Computed values

According to PBEsol, an ordered Zr0.5Ti0.5GeSi(110) slab (F222) (6.6 Å thin film) has a work function of 4.75 eV.